| Formula | Symmetry | Theory | Calculated difference between the minimum direct gap and the fundamental gap with the optimally tuned hybrid functional [eV] |
|---|---|---|---|
| scheelite-type BaMoO4 | I41/a | an optimally tuned hybrid (PBE-based, with a spin-orbit correction) | 0.00 |